Simulation summary

Q: What does RPBE//rev-vdW-DF2 give for the reaction Rh(CH2CHCHCH2)(Cp)* → Rh(CH2CHCHCH2)* + (Cp)* on Rh(111) precovered with 1.9 (Cp) per nm² (lateral cell area: 1.57 nm²) (remark: an adsorbate's ring lies on the surface, and has nearly left its metal; an adsorbed state may be short-lived; no saddle, as the path falls straight to the products; the reactant is unbound in this method, so this means little; the top lies below the separated reactants or products)?
A: The activation energy along the proposed path, from the adsorbed reactant is -0.08 eV.

Task: estimate the r2SCAN+rVV10//rev-vdW-DF2 result for the reaction Ni(CO)* → Ni* + CO* on Ni-terminated δ-Ni2Si(100) (axes b < a < c) precovered with 5.7 CO per nm² (lateral cell area: 1.05 nm²) (remark: the same calculation in rev-vdW-DF2 missed its lab check on clean surfaces' barriers; the surface itself rearranges; no saddle, and the path may rise further).
Answer: activation energy along the proposed path, from the adsorbed reactant 0.98 eV

Task: estimate the optB88-vdW//rev-vdW-DF2 result for the reaction AlH3(N(CH3)3)* → AlH3* + N(CH3)3* on Mo(110) precovered with 3.6 N(CH3)2 per nm² (1.12 nm² cell) (remark: the same calculation in rev-vdW-DF2 missed its lab check on clean surfaces' barriers; the layer rearranges into a higher form than its reference, and a lower one may exist; it may split as it lands; no saddle, and the path may rise further).
Answer: activation energy along the proposed path, from the adsorbed reactant 1.74 eV